Computed values

A neutral Ni-on-In antisite defect (Ni$_{\mathrm{In}}$) (11-fold site) in intermetallic Sc$_{3}$Ni$_{2}$In$_{4}$ [No. 174] (27 atoms per supercell) was studied in r²SCAN, where its average nearest-neighbor outward relaxation at the defect site equals -0.094 angstrom and its largest host-atom relaxation distance equals 0.169 angstrom. Within r²SCAN, the neutral Rh vacancy (V$_{\mathrm{Rh}}$) in intermetallic Mg$_{5}$RhAg [No. 123] (28 atoms per supercell) is found to have an average nearest-neighbor outward relaxation at the defect site of 0.032 angstrom and a largest host-atom relaxation distance of 0.126 angstrom. The neutral Mo vacancy (V$_{\mathrm{Mo}}$) in intermetallic TaW$_{2}$Mo [No. 225] (32 atoms per supercell) was studied in r²SCAN, where its average nearest-neighbor outward relaxation at the defect site equals -0.019 angstrom and its largest host-atom relaxation distance equals 0.019 angstrom. The neutral Si vacancy (V$_{\mathrm{Si}}$) (site 1 of 3) in Ge$_{3}$Si$_{3}$C$_{2}$ [No. 25] (32 atoms per supercell) was studied in r²SCAN, where its average nearest-neighbor outward relaxation at the defect site equals -0.284 angstrom and its largest host-atom relaxation distance equals 0.389 angstrom. Within GGA-PBEsol, the neutral Pu vacancy (V$_{\mathrm{Pu}}$) in PuSi$_{2}$ (plutonium silicide) [No. 191] (36 atoms per supercell) (remark: not the ground state) is found to have an average nearest-neighbor outward relaxation at the defect site of -0.080 angstrom and a largest host-atom relaxation distance of 0.118 angstrom. Within r²SCAN, a neutral Te-on-S antisite defect (Te$_{\mathrm{S}}$) in Zn$_{3}$S$_{2}$Te [No. 44] (30 atoms per supercell) is found to have an average nearest-neighbor outward relaxation at the defect site of 0.223 angstrom and a largest host-atom relaxation distance of 0.235 angstrom. The neutral Ir vacancy (V$_{\mathrm{Ir}}$) (9-fold site) in intermetallic Sc$_{5}$Ir$_{3}$ [No. 2] (32 atoms per supercell) was studied in r²SCAN, where its average nearest-neighbor outward relaxation at the defect site equals 0.069 angstrom and its largest host-atom relaxation distance equals 0.208 angstrom. The neutral Si vacancy (V$_{\mathrm{Si}}$) in Sr$_{2}$CaPt$_{7}$Si$_{2}$ (strontium calcium platinum silicide) [No. 12] (36 atoms per supercell) was studied in r²SCAN, where its average nearest-neighbor outward relaxation at the defect site equals -0.048 angstrom and its largest host-atom relaxation distance equals 0.129 angstrom. Within r²SCAN, the neutral Ge vacancy (V$_{\mathrm{Ge}}$) (site 13 of 14) in SnGe$_{14}$C [No. 156] (48 atoms per supercell) is found to have an average nearest-neighbor outward relaxation at the defect site of 0.540 angstrom and a largest host-atom relaxation distance of 1.118 angstrom. Within r²SCAN, a neutral Cd vacancy (site 1 of 3) in Cd5S3Se2 [C2] (30-atom cell) is found to have an average nearest-neighbor outward relaxation at the defect site of -0.421 angstrom and a largest host-atom relaxation distance of 0.903 angstrom. A neutral Se-on-S antisite (site 1 of 2) in TiSn4S2Se8 [P3m1] (60-atom cell) was studied in r2SCAN+D3(BJ), where its average nearest-neighbor outward relaxation at the defect site equals 0.022 angstrom. A neutral Ga vacancy in a sheet of GaBNP (32-atom cell) was studied in GGA-PBEsol (remark: doubtful: the result may have an error that comes from the set-up or the analysis), where its average nearest-neighbor outward relaxation at the defect site equals 0.316 angstrom. The neutral Cu vacancy (V$_{\mathrm{Cu}}$) in intermetallic Ti$_{4}$CuAl [No. 123] (24 atoms per supercell) was studied in r²SCAN, where its average nearest-neighbor outward relaxation at the defect site equals -0.045 angstrom and its largest host-atom relaxation distance equals 0.068 angstrom. Within r²SCAN, a neutral Se vacancy (site 2 of 5) in CdZn5SSe5 [P3m1] (36-atom cell) is found to have an average nearest-neighbor outward relaxation at the defect site of -0.311 angstrom and a largest host-atom relaxation distance of 0.667 angstrom. Within GGA-PBEsol, a neutral Te vacancy (site 2 of 4) in Pb6CdTe7 [I4/mmm] (28-atom cell) is found to have an average nearest-neighbor outward relaxation at the defect site of -0.122 angstrom and a largest host-atom relaxation distance of 0.367 angstrom. A neutral Si vacancy (5-fold site) in La2Pt4GeSi3 [P-4m2] (30-atom cell) was studied in r²SCAN, where its average nearest-neighbor outward relaxation at the defect site equals 0.210 angstrom and its largest host-atom relaxation distance equals 0.218 angstrom. Within r²SCAN, the neutral Sn vacancy (V$_{\mathrm{Sn}}$) in intermetallic Ra$_{2}$Sn [No. 225] (24 atoms per supercell) is found to have an average nearest-neighbor outward relaxation at the defect site of 0.117 angstrom and a largest host-atom relaxation distance of 0.117 angstrom. The neutral Pt vacancy (V$_{\mathrm{Pt}}$) (site 2 of 3) in Pt$_{3}$HfS$_{3}$Se$_{5}$ [No. 8] (24 atoms per supercell) was studied in r2SCAN+D3(BJ), where its average nearest-neighbor outward relaxation at the defect site equals -0.118 angstrom and its largest host-atom relaxation distance equals 0.713 angstrom. The neutral I vacancy (V$_{\mathrm{I}}$) in CoTeI [No. 59] (24 atoms per supercell) was studied in r2SCAN+rVV10, where its average nearest-neighbor outward relaxation at the defect site equals 0.114 angstrom and its largest host-atom relaxation distance equals 0.114 angstrom. Within r²SCAN, a neutral In vacancy (site 2 of 4) in In4GaAs3Sb2 [Cm] (30-atom cell) is found to have an average nearest-neighbor outward relaxation at the defect site of -0.310 angstrom and a largest host-atom relaxation distance of 0.548 angstrom. A neutral Cu vacancy in Hf4PdCu [Cmmm] (36-atom cell) was studied in r²SCAN, where its average nearest-neighbor outward relaxation at the defect site equals -0.004 angstrom and its largest host-atom relaxation distance equals 0.047 angstrom. The neutral Sb vacancy (V$_{\mathrm{Sb}}$) (site 2 of 5) in Ga$_{7}$InAs$_{3}$Sb$_{5}$ [No. 6] (32 atoms per supercell) was studied in r²SCAN, where its average nearest-neighbor outward relaxation at the defect site equals -0.651 angstrom and its largest host-atom relaxation distance equals 2.973 angstrom. A neutral Ba-on-Bi antisite in BaAgBiS3 [P21/m] (24-atom cell) was studied in r²SCAN, where its average nearest-neighbor outward relaxation at the defect site equals 0.171 angstrom and its largest host-atom relaxation distance equals 0.242 angstrom. Within r²SCAN, the neutral vanadium vacancy (Vac$_{\mathrm{V}}$) in intermetallic TiNbV [No. 129] (24 atoms per supercell) is found to have an average nearest-neighbor outward relaxation at the defect site of -0.044 angstrom and a largest host-atom relaxation distance of 0.144 angstrom.